Simulation summary

optB88-vdW//rev-vdW-DF2 predicts that NH₃* → NH₂* + H* on Rh(111) precovered with 6.0 N/nm² (slab cell with a surface area of 1.01 nm²) (remark: not checked against measurements; the layer rearranges into a lower form than its reference; the layer has a lower arrangement that the search missed) has a reaction energy (each species adsorbed separately) of 0.81 eV. r2SCAN+rVV10 predicts that the etch step (*N)2SiF2 + HF(g) + H2O(g) → (*N)SiF3 + *NH + H2O(g) (HF breaking the Si-N back bond, with H2O as the proton's relay; once the site has reacted with 1 HF) on a-Si₃N₄ with coverages of 4.3 nm⁻² for F and 4.3 nm⁻² for NH (Si site with initial bond lengths Si-F 1.58, 1.58 Å and Si-N 1.72, 1.74 Å, breaking the 1.72 Å bond, 1.16 nm² cell) (remark: one patch of a glass that a learned potential made; one site of one small amorphous model; the surface is metastable, as it has a lower form) has a highest occupied level of the slab (before the step, relative to vacuum) of -6.28 eV and a lowest unoccupied level of the slab (before the step, relative to vacuum) of -2.10 eV. CCSD(T)//ωB97X-D3(BJ) gives the removal of OH from gaseous ZrCl₂(OH)₂ to leave ZrCl₂(OH) (remark: not checked against measurements) a bond dissociation energy at 0 K of 5.44 eV. ωB97M-V//ωB97X-D3(BJ) gives the gas-phase dissociation SeOF4⁺ → SeOF3 + F⁺ (remark: not checked against measurements) a dissociation energy at 0 K of 8.27 eV. GGA-PBEsol gives Re₃P₄ in C2/m (relaxed using the r2SCAN functional, b the shortest axis and a the longest) a product ρλ of resistivity and mean free path (constant mean free path, from the conductivity's mean over directions) of 18.6 ×10⁻¹⁶ Ω m². ωB97M-V/SMD//B3LYP-D4 with no outer waters predicts that [Sr(NH₃)(OH)(H₂O)₅]⁺(aq) (pentagonal-bipyramidal geometry, singlet state) has a Wiberg bond order from Sr to ammonia of 0.07, a Wiberg bond order from Sr to hydroxide of 0.10 and a Wiberg bond order from Sr to water of 0.05. PBE0-D4//rev-vdW-DF2 predicts that solid Zn(C9H12N2)(acac)2 (C9H12N2 has SMILES c1cc(N2CCCC2)ccn1) (molecular crystal, space group Fdd2, 2 formula units per primitive cell) (remark: the same calculation in rev-vdW-DF2 missed its lab check on differences between like compounds) has a static sublimation energy (no vibrations) of 180.4 kJ/mol, a sublimation enthalpy at 298 K (estimated as the static energy minus 2RT) of 175.5 kJ/mol and a D4 dispersion part of the static sublimation energy of 174.2 kJ/mol. RPBE//rev-vdW-DF2 gives the reaction CH3C(N)NH* → CH3C(N)N* + H* on Co(0001) an activation barrier from the adsorbed reactant of 1.35 eV. HSE gives a native C interstitial in 4H-carborundum (spin magnetic moments of 2 and 1 μB in charge states 0 and -1, respectively, metastable in charge state -1) (remark: the spin is unsure; such values missed their lab check) a relaxation energy (charge 0, from the geometry of charge -1) of 0.36 eV, a Huang Rhys factor (charge 0, from the geometry of charge -1) of 4.6, an effective phonon energy (charge 0, along the 0/-1 configuration coordinate) of 70 meV, a relaxation energy (charge -1, from the geometry of charge 0) of 0.33 eV, a Huang Rhys factor (charge -1, from the geometry of charge 0) of 4.2 and an effective phonon energy (charge -1, along the 0/-1 configuration coordinate) of 68 meV. r²SCAN gives an H atom (of a hydroxyl; nearest O at 1.007 and 1.62 Å; its O has In at 2.17 Å (which has 6 O), In at 2.21 Å (6 O), In at 2.34 Å (6 O)) at interstitial H (charge -1; as a hydroxyl; nearest metals In at 2.4 Å, In at 2.6 Å, In at 2.7 Å, In at 2.8 Å and Ga at 3.1 Å) in amorphous In-Ga-O with In:Ga = 2:1 (remark: such values missed their lab check, which had only other elements; a learned potential made the glass; metals trap two of the electrons, and in HSE06 such forms are almost never as stable as charge +1) a quadrupole coupling C_Q of ²H of 0.180 MHz and a field-gradient asymmetry η of 0.07. r2SCAN+rVV10 gives N-adsorbed Ni(100) (θ = 12.5 N/nm², initially adsorbate-free surface) (0.96 nm² slab cell) (remark: a lower structure may exist; a rebuilt layer, which a real surface needn't reach; its electronic state is in doubt; the slab may be too thin) a number of broken back bonds in the cell of 8. RPBE + defect scattering theory gives off-center O on Al's site in Ni5Al3 in Cmmm (the 4j Al site, with the a axis shorter than b) (remark: not checked against measurements) a residual resistivity in the dilute limit (averaged over directions) of 28.8 μΩ cm per at.%. rev-vdW-DF2 gives decomposition of surface-bound cyclo[C(C(CH)(CH₃))CHCHC(CH₃)CHCH] to adsorbed cyclo[C(C(CH)(CH₃))CHCHC(CH₂)CHCH] and adsorbed H over Ru(101̄1) (remark: this method missed its lab check) an activation barrier from the adsorbed reactant of 0.15 eV. optB88-vdW//rev-vdW-DF2 gives the reaction AlClI3* → AlI3* + Cl* on Al/Co-terminated CoAl(110) (remark: this method puts whole depositions too far uphill; an adsorbate has partly split) a reaction energy (each species adsorbed separately) of -0.90 eV. transition-state theory on r2SCAN+rVV10 gives the reaction C4H7O* + H2 → butanal + H* at a full inhibitor layer of butanal (bound by butanal → C4H7O* + ½ H2; 5.9 per nm²) on bare Mo(110) (1.54 nm² cell, gas at 10 Pa) (remark: this method missed its lab check on layers' densities and losses; a lower path may exist; the reference surface relaxed to a lower form; the saddle may be that of another motion) a log10 of the reverse rate constant in s⁻¹ (250 °C) of -1.3 and a log10 of the reaction probability per collision (250 °C) of -10.0. r2SCAN+rVV10 predicts that wurtzite AlN with O on 6.25% of the anion sites and compensating vacancies on 2.08% of the cation sites ((0001) film at -2% biaxial strain, Al47N45O3 cell) (remark: the same calculation in HSE06 missed its lab check) has a calculated band gap (counting any defect levels) of 4.13 eV. HSE gives O vacancy in the vicinity of the a-InGaZn₄O₇/a-Al₂O₃ interface (z = 5.0 Å into a-InGaZn₄O₇ (z = 0 at interface 1), bonding neighbors: 1 Ga, 3 Zn) (remark: one site in one model; a metastable level; includes a wider rearrangement of the stack; this method missed its lab check; includes rebonding) a vertical level above valence band of amorphous InGaZn4O7 (charge +1 to 0) of 2.44 eV, a relaxation energy after the vertical transition (charge +1 to 0) of 1.24 eV, a vertical level above valence band of amorphous InGaZn4O7 (charge 0 to +1) of 0.07 eV, a relaxation energy after the vertical transition (charge 0 to +1) of 1.13 eV and a mass-weighted displacement ΔQ between the charge states (+1/0) of 9.1 amu^½ Å. r2SCAN+rVV10 predicts that wurtzite Al0.75Sc0.25N with Ga on 8.33% of the cation sites ((0001) film at 0% biaxial strain, one quasi-random Al32Sc12Ga4N48 cell) (remark: this method missed its lab check) has an electromechanical coupling kt² of 14.3 %. r2SCAN on HSE06 geometries gives substitutional As adjacent to a lattice vacancy in cubic diamond (carbon) (charge 0, spin 1/2, about C2h symmetry, nucleus: C with 4 C at 1.52 to 1.55 Å, 2.44 Å from the atom with the most spin, mean of 4 alike) (remark: in a test radical the isotropic part was over 25% off the all-electron value) an isotropic ¹³C hyperfine coupling a of 8.09 MHz and an axial ¹³C hyperfine coupling b (A∥ = a + 2b) of 2.27 MHz. HSE06 (relaxed in HSE06) predicts that a self-trapped hole center in the peroxide configuration (q = +2) in amorphous In-Ga-Zn oxide (10:1:1 cation ratio) (average for sites at the top of the valence band) (remark: a learned potential made the glass; not checked against measurements, and a related check on crystals missed) has an effective correlation energy U of -0.76 eV. r2SCAN+rVV10 predicts that one Nb atom on free-standing monolayer h-BN with a single B vacancy whose 3 rim atoms are replaced by O (where it lands) (remark: this method missed its lab check) has a distance from the sheet's mid-plane of 2.15 Å. r²SCAN predicts that Li on Os's site at the I2 stacking fault on (0001) in Os in P63/mmc (remark: this method missed its lab check; the reference site may not be converged) has a change in the fault energy per 1% of sites (estimated for a dilute random solution) of -24.7 mJ/m². RPBE gives lithium metaniobate (LiNbO₃) in R3c (LiNbO₃-type, uniaxial tension along [21̄1̄0], other stress components relaxed) a true tensile stress (at 1% tensile strain) of 1.20 GPa, a true tensile stress (at 2.5% tensile strain) of 2.77 GPa, a true tensile stress (at 3.8% tensile strain) of 3.97 GPa, a true tensile stress (at 4.4% tensile strain) of 4.45 GPa, a true tensile stress (at 5% tensile strain) of 4.79 GPa and a true tensile stress (at 5.5% tensile strain) of 4.90 GPa. r2SCAN-D4/SMD//B3LYP-D4 with no outer waters predicts that the conversion of singlet distorted octahedral [Zr(NH₃)(OH)₄(H₂O)] to singlet trigonal bipyramidal [Zr(NH₃)(OH)₄] in aqueous solution (reaction balanced with liquid water) (remark: not checked against measurements) has a standard Gibbs energy change at 25 °C of 7.5 kJ/mol. r2SCAN+rVV10 gives the 180° domain wall parallel to (112̄0) in CdS (wurtzite, P6_3mc) (armchair polarity-inversion boundary at -3% biaxial strain across the c axis) (remark: this method missed its lab check) an expansion across the wall of 14 pm. r2SCAN+rVV10 gives a substrate-free HfO₂ film 8 cation layers thick, cut parallel to the (1̄01) plane of the monoclinic P21/c crystal (O → NH substitution, 3 per 35 Å² on each side) (remark: not checked against measurements; sensitive to the arrangement of H; the k-mesh can miss a band edge) an electron affinity (from the bulk band edge, mean of both faces) of 0.88 eV. PBEsol on HSE06 geometries predicts that Al at the La position in hexagonal lanthanum sesquioxide (charge -1, spin 1/2, about Cs symmetry, nucleus: Al with 4 O at 1.79 to 1.81 Å, part of the defect, 3.92 Å from the atom with the most spin) (remark: the cell is far too small for this state) has a quadrupole coupling eQVzz/h of ²⁷Al of 8.44 MHz and a net spin on the atom (in its Voronoi cell) of 0.004 electrons. r²SCAN gives germanium (Ge) in Fd3̄m (pure shear stress on the (111) plane in the [1̄1̄2] direction) (remark: past the first instability in r2SCAN) a distance between the Ge-Ge neighbours that the load stretches most (at 24.5% shear strain) of 2.567 Å, a distance between the Ge-Ge neighbours that the load stretches most (at 26.2% shear strain) of 2.585 Å and a distance between the Ge-Ge neighbours that the load stretches most (at 28% shear strain) of 2.604 Å. r2SCAN-D4/SMD//B3LYP-D4 predicts that the aqueous oxidation of the Si-Si bond of SiH(GeH3)2-SiH3 (a cluster model of SiGe) by HO2⁻ (3 additional explicit water molecules, 1 M etchant, stepwise oxidation) (remark: this method missed its lab check) has a Gibbs energy barrier at 25 °C (largest rise from the reactants or any minimum reached first) of 37.4 kJ/mol and a log10 of the Eyring rate per bond in s⁻¹ (25 °C, 1 mol/L of etchant) of 6.2. LAK with a full core hole on r2SCAN geometries predicts that an O atom (neighbours In at 2.08 Å (which has 5 O), In at 2.11 Å (5 O), In at 2.14 Å (6 O)) in a-InGaZnO₄ (undefected host, quenched structure no. 4, broadening width 1 eV, energies corrected to reproduce the experimental peak in ZnO) (remark: such values missed their lab check; a learned potential made the glass) has an onset of the O K-edge absorption (where the cross-section reaches 0.25 Mb) of 531.11 eV, a centroid of the O K-edge absorption (over 528 to 548 eV) of 537.96 eV, a peak energy of the O K-edge absorption (1st of 3 peaks) of 532.7 eV, a peak energy of the O K-edge absorption (2nd of 3 peaks) of 537.0 eV and a peak energy of the O K-edge absorption (3rd of 3 peaks) of 542.1 eV. TASK gives H interstitial near the interface of SiO₂ and Si₀.₇₅Ge₀.₂₅(001) strained to Si (3.9 Å into Si₀.₇₅Ge₀.₂₅ from interface 2, Si coordination 2 (charge +1) and 1 (charge -1)) (remark: one site in one model; a metastable level in HSE06; the same calculation in HSE06 missed its lab check) a transition level above valence band of Si0.75Ge0.25 (+1/0) of 0.37 eV and a transition level above valence band of Si0.75Ge0.25 (0/-1) of 0.36 eV. ωB97X-D3(BJ) predicts that gaseous SnMe3(OCH2CF3)⁻ (doublet, anion of: trimethyl(2,2,2-trifluoroethoxo)tin) (remark: the ion is at best metastable) has a largest C-Sn-O angle of 167 degrees.